Calculated properties

- Zr-Sn-Pt compound Zr2SnPt (Amm2, No. 38), 1 + 1 superlattice: HSE06 (remark: doubtful: it includes the strain energy of another functional's geometry) formation energy -0.81 eV per atom
- HfZrGe2 (Pmc21), 2 + 2 superlattice: SevenNet-l3i5 (machine-learned potential) bulk elastic modulus 127 GPa
- SrLaNO (R3m, No. 160): PBEsol formation energy -2.10 eV per atom
- lead zinc selenide (PbZnSe2), freestanding sheet, two layers, parallel, Se over a hollow: mBEEF (remark: doubtful) work function φ 2.74 eV
- CuSiAsS (R3m, No. 160): r2SCAN density ρ 4.338 g/cm³, nearest-neighbor distance averaged over all atoms 2.217 angstrom, unit-cell parameter a 3.773 angstrom, unit-cell edge length c 18.50 angstrom, average bond length from Si to its 4 closest atoms 2.330 angstrom
- radium nitride (RaN2) (C2/c, No. 15): r2SCAN unit-cell parameter a 7.352 angstrom, b lattice parameter 4.521 angstrom, unit-cell edge length c 7.538 angstrom, density ρ 6.971 g/cm³, nearest-neighbor distance averaged over all atoms 1.733 angstrom, β (conventional cell) 105.0 degrees
- VWIr4 (P2/c), 2 + 2 superlattice: HSE06 theoretical band gap 0.00 eV
- TiNi2Ge2 (I4/mmm): MACE-MPA-0 (machine-learned potential) C44 69.91 GPa, frequency of the highest optical mode at Γ in the computed cell 305.5 cm⁻¹, Poisson's ratio from the Hill-averaged bulk and shear moduli 0.346, aggregate compressional wave velocity VP 5.814 km s⁻¹, shear sound speed (polycrystalline) 2.821 km s⁻¹, θD from elastic constants 390.3 K
- CoNiAu2Cu2In2 (P-4m2, No. 115), 1 + 1 superlattice: PBEsol (remark: not the ground state) DOS within ~0.4 eV of EF 0.550 states/eV per atom, spin polarization around the Fermi energy -17.22 %, largest on-site spin moment 0.546 μ_B
- AuCO3 (R-3c, No. 167): SevenNet-l3i5 (machine-learned potential) frequency of the highest optical mode at Γ in the computed cell 1246 cm⁻¹
- SnGeSe4 (I-4, No. 82), 3 + 3 superlattice: r2SCAN V/N 30.3 Å^3/atom
- Co4LiGaGe2 (P4/nmm), 2 + 2 superlattice: optPBE-vdW magnetization M 0.06 μB per atom
- Ru-Co-Ni compound Ru3Co2Ni (P3m1, No. 156): HSE06 magnetization M 0.85 μB per atom
- iridium nickel aluminum carbide (Ir2Ni4Al2C) (P4/mmm, No. 123): HSE06 theoretical band gap 0.00 eV
- Fe-Co-Ni compound Fe3Co3Ni2 (P2/c, No. 13), 2 + 2 superlattice: LDA DOS within ~0.4 eV of EF 1.380 states/eV per atom, spin polarization around the Fermi energy -17.44 %, largest on-site spin moment 2.327 μ_B
- Co-Zn-Sn compound CoZnSn (Amm2, No. 38): rMS-RPBEl theoretical band gap 0.00 eV